Simulation summary

1. HfOSe [P2₁3, No. 198], p-type conduction: HSE06 + spin-orbit coupling Seebeck coefficient (1e+18 cm⁻³ doping, 600 K) 610 μV/K, Seebeck coefficient (1e+19 cm⁻³ doping, 600 K) 412 μV/K, Seebeck coefficient (1e+20 cm⁻³ doping, 600 K) 221 μV/K, Seebeck coefficient (1e+21 cm⁻³ doping, 600 K) 77 μV/K
2. K₃Cu₃As₂ [R3̄m, No. 166], conduction electrons: r2SCAN + spin-orbit coupling Seebeck coefficient (1e+18 cm⁻³ doping, 600 K) -629 μV/K, Seebeck coefficient (1e+19 cm⁻³ doping, 600 K) -432 μV/K, Seebeck coefficient (1e+20 cm⁻³ doping, 600 K) -240 μV/K, Seebeck coefficient (1e+21 cm⁻³ doping, 600 K) -89 μV/K